Calculations on an O atom (bonded to 1 In and 2 Ga; 2.55 Å from the defect) at an O vacancy holding two H (charge 0; as two H on metals; the missing O was bonded to 2 In, 1 Ga and 1 Zn; nearest metals Ga at 1.7 Å, Zn at 2.0 Å, In at 2.2 Å, In at 2.6 Å and Zn at 3.3 Å) in amorphous InGaZnO4 generated with a cooling rate of 3 K/ps with HSE06 on r2SCAN geometries (remark: such values missed their lab check; a learned potential made the glass) yield a C_Q(¹⁷O) of 4.73 MHz.